{"compound": "HfZr2Si", "space_group": "P42/n", "system": "face: (0 0 1), rich: Si", "method": "DFT (r2SCAN)", "surface energy of the lowest termination of (001) at the Si-rich limit [J/m²]": 1.93}